compound & system & theory & remark & result \\
\hline
hydroxylated m-HfO$_2$($\bar{1}$11) with 2.3 terminal OH, 2.3 bridging OH and 2.3 H$_2$O per nm² & surface O atom (bonded to O and 3 Hf; 2.5 Å below the adsorbate-free surface's top heavy atom; one of 2 alike) beside reacted XeF2 (split into Xe (with no bond to the surface) and 2 × F (on Hf)), coverage 0.76 per nm² & r2SCAN ΔSCF on r2SCAN+rVV10 geometries & its lab check passed, but had no case like this; other products may be lower; less sure, as electrons probably drifted into a level that the hole pulls down & BE(O 1s) relative to E$_{vac}$ of the surface prior to adsorption (single-line experimental calibration) 537.13 eV; O 1s core-level shift with respect to the substrate line 2.39 eV; core-hole screening contribution to the O 1s BE shift relative to the substrate signal 0.06 eV \\
(101) face of alpha-cristobalite SiO$_2$ carrying 4.9 hydroxyls per square nanometre as single silanols & surface O atom (bonded to H and Si, and to Ga of the adsorbate; donating an H bond to O; 0.1 Å below the adsorbate-free surface's top heavy atom) beside the adsorbed product of the step O-GaEt2* → O-GaHEt* + CH2=CH2 (earlier: GaEt3 binds at O-H and loses Et as C2H6), coverage 0.61 per nm² & HSE06 ΔSCF on r2SCAN+rVV10 geometries & its lab check passed, but had no case like this; the product may have lower forms & BE(O 1s) relative to E$_{vac}$ of the surface prior to adsorption (single-line experimental calibration) 539.34 eV; O 1s core-level shift with respect to the substrate line 1.39 eV \\
hydroxylated wurtzite ZnO(10$\bar{1}$0) with 3.0 terminal OH, 3.0 bridging OH and 3.0 H$_2$O per nm² & surface O atom (bonded to H and Zn, and to In of the adsorbate; accepting an H bond from O; 0.1 Å above the adsorbate-free surface's top heavy atom) beside the adsorbed product of the step O-H* + InMe3 → O-InMe2* + CH4, coverage 0.75 per nm² & r2SCAN ΔSCF on r2SCAN+rVV10 geometries & its lab check passed, but had no case like this; the product may have lower forms & BE(O 1s) relative to E$_{vac}$ of the surface prior to adsorption (single-line experimental calibration) 536.58 eV; O 1s core-level shift with respect to the substrate line 1.62 eV; O 1s CLS in the initial-state approximation, relative to the substrate peak 0.44 eV; core-hole screening contribution to the O 1s BE shift relative to the substrate signal 1.18 eV \\
monoclinic ZrO$_2$(001) hydroxylated to 7.5 bridged OH groups/nm² & surface O atom (bonded to H and 2 Zr, and to Hf of the adsorbate; 0.2 Å above the adsorbate-free surface's top heavy atom) beside the adsorbed product of the step O-Hf(NEtMe)3* + H2O → O-Hf(NEtMe)2(OH)* + HNEtMe (earlier: Hf(NEtMe)4 binds at O-H and loses NEtMe as HNEtMe), coverage 0.93 per nm² & r2SCAN ΔSCF on r2SCAN+rVV10 geometries & its lab check passed, but had no case like this; the product may have lower forms & BE(O 1s) relative to E$_{vac}$ of the surface prior to adsorption (single-line experimental calibration) 537.11 eV; O 1s core-level shift with respect to the substrate line 2.09 eV; O 1s CLS in the initial-state approximation, relative to the substrate peak 1.02 eV; core-hole screening contribution to the O 1s BE shift relative to the substrate signal 1.07 eV \\